Computed values

Formula  Space group  Functional  CBM effective mass [mₑ]
Sr4As2BrI  R-3m, no. 166  GGA-PBEsol  0.40